Computed values

r²SCAN+rVV10 and r²SCAN run on ordered Cd0.25Zn0.75Te [P-43m, #215] finished: largest shear thickness coupling k2 = 0.0 %, largest clamped film e31f = 0.01 C/m², largest harvesting figure = 0 GPa
r²SCAN+rVV10 run on Al2As3In [Cc, #9] finished: rms displacement at 298 K (In, a) = 0.102 Å, rms displacement at 298 K (In, b) = 0.102 Å, rms displacement at 298 K (In, c) = 0.105 Å, rms displacement at 298 K (Al, a) = 0.095 Å, rms displacement at 298 K (Al, b) = 0.095 Å, rms displacement at 298 K (Al, c) = 0.097 Å
r2SCAN meta-GGA run on ordered Mg0.25Zn0.75Se [P-43m, #215] (remark: signs depend on the cell's orientation) finished: Pockels coefficient (r41) = -1.96 pm/V
r2SCAN meta-GGA run on Bi2CuKS4 [Cmc21, #36] finished: largest Pockels coefficient = 38.3 pm/V, largest n3r = 1209 pm/V, largest n3r over the permittivity along the field = 35.7 pm/V